First-principles data

HSE06+SOC gives the SiGe (Ge fraction 0.03125)/SiGe (Ge fraction 0.5) heterojunction on Si(001) a CBM of Si0.5Ge0.5 relative to Si0.96875Ge0.03125 of 0.172 eV, a VBM of Si0.96875Ge0.03125 relative to Si0.5Ge0.5 of -0.488 eV, a theoretical energy gap of Si0.96875Ge0.03125 of 1.097 eV and a theoretical energy gap of Si0.5Ge0.5 of 0.781 eV.